[PBEsol+SOC] Gd2Au2Sn(100) surface (P4/mbm), 3.9 Å film: workfunction = 3.75 eV
[r2SCAN] Co3AgCu3 (R3m), (11-20) surface, 5.1 Å film: workfunction = 4.37 eV
[LDA] TaMoS4 (Pmma), ultrathin sheet, 1 layer: workfunction = 6.26 eV
[r2SCAN] HfNb2VN4 (P3m1), (11-20) surface, 4.4 Å film: workfunction = 3.90 eV
[HSE12s] Pd7Cu5(100) surface (C2/m), 7.2 Å film (remark: doubtful: the cells may differ in a second way, such as a distortion that only some of them made, so their differences needn't come from the stated change): workfunction = 4.78 eV
[BEEF-vdW] RuRhCo (I4mm), (110) surface, 9.3 Å film (remark: doubtful): workfunction = 5.12 eV
[mTASK] HfRh3Ge2 (P63/mmc), (10-10) surface, 3.7 Å film: workfunction = 4.13 eV
[HSE06] Mg4La2PtAg(110) surface (Amm2), 5.8 Å film: workfunction = 3.40 eV